{"compound": "RuCo3Si8", "space_group": "Fmmm", "system": "Si_{Co}^× defect (site 2 of 2), 24-atom supercell, referenced to the pure elements", "method": "HSE06 hybrid DFT", "remark": "doubtful: it includes the strain energy of another functional's geometry", "energy of formation [eV]": 1.10}
{"compound": "(11-20)-oriented CoAuIn surface", "space_group": "P3m1", "system": "slab thickness = 8.9 Å", "method": "DFT (PBEsol)", "density of states N(E) averaged over approximately E_F ± 0.2 eV [states/eV per atom]": 0.840, "spin polarization near E_F [%]": -47.06, "maximum spin magnetic moment on a single atom [μ_B]": 1.602}
{"compound": "Hf2TiOs", "space_group": "P4/mmm", "method": "DFT-LDA", "density of states N(E) averaged over approximately E_F ± 0.4 eV [states/eV per atom]": 1.157}
{"compound": "(100)-oriented ZrCu2Si2 surface", "space_group": "I4/mmm", "system": "slab thickness = 5.6 Å", "method": "r²SCAN+SOC", "remark": "doubtful", "density of states N(E) averaged over approximately E_F ± 0.2 eV [states/eV per atom]": 0.330}
{"compound": "wolframite-type MgWO4", "space_group": "P2/c", "system": "Bi substituting for Mg, 1 in 4", "method": "r2SCAN meta-GGA", "total spin moment m_s of the cell [μ_B]": 1, "maximum spin magnetic moment on a single atom [μ_B]": 0.231}
{"compound": "SrCa2Pt9", "space_group": "C2/m", "system": "Hf_{Ca} defect, substituted fraction x = 1/6", "method": "HSEsol", "density of states N(E) averaged over approximately E_F ± 0.4 eV [states/eV per atom]": 0.458}
{"compound": "InGeTe3", "space_group": "P-31m", "method": "PET-OMat-S+D3(BJ) (machine-learned potential)", "remark": "without LO-TO splitting", "highest phonon wavenumber at q = 0 (without LO–TO splitting) [cm-1]": 281}
{"compound": "(110)-oriented Cs2LuAgF6 surface", "space_group": "Fm-3m", "system": "slab thickness = 9.7 Å", "method": "WC", "EA [eV]": 3.20}
{"compound": "(010)-oriented K2ThAu2Te4 surface", "space_group": "C2/m", "system": "slab thickness = 9.1 Å", "method": "DFT (PBEsol)", "EA [eV]": 3.39}
{"compound": "Ba2TiRuO6", "space_group": "Fm-3m", "method": "DFT (PBEsol)", "density of states N(E) averaged over approximately E_F ± 0.4 eV [states/eV per atom]": 0.532}
{"compound": "chalcopyrite zinc silicon arsenide", "system": "Se_{Zn} defect, substituted fraction x = 1/10", "method": "DFT (PBEsol)", "substitution energy [eV]": 2.27}
{"compound": "Sr2ZnO2I2", "space_group": "C2/m", "system": "S_{I} defect, substituted fraction x = 1/12", "method": "r²SCANh", "calculated widest DOS gap near the Fermi level E_F [eV]": 3.212, "calculated HOMO-LUMO gap [eV]": 1.217, "total spin moment m_s of the cell [μ_B]": 1, "maximum spin magnetic moment on a single atom [μ_B]": 0.584}
{"compound": "Cd2Sn2As3Sb", "space_group": "C2", "system": "neutral Sn vacancy, 32-atom cell, from the pure elements", "method": "MACE-MPA-0 (machine-learned potential)", "energy of formation [eV]": 0.97}
{"compound": "Zr3Fe2Au", "system": "(101) film, about 9 Å thick (on the ordered crystal's own axes), with Co for the outermost Fe", "method": "DFT (PBEsol)", "mean distance to the closest neighbouring atom [Å]": 2.626, "vertical distance between the top and bottom atoms [Å]": 7.364, "substituent–host NN distance in the slab [Å]": 2.458}
{"compound": "NbWSi2C4", "space_group": "P3m1", "method": "AM05", "density of states N(E) averaged over approximately E_F ± 0.4 eV [states/eV per atom]": 0.371}
{"compound": "TaNbSnTe6", "space_group": "Cm", "method": "PBEsol+DMFT", "maximum PM-phase persistent d-shell moment [μ_B]": 0.177, "largest instantaneous d-shell magnetic moment [μ_B]": 1.758, "quasiparticle mass enhancement": 1.057}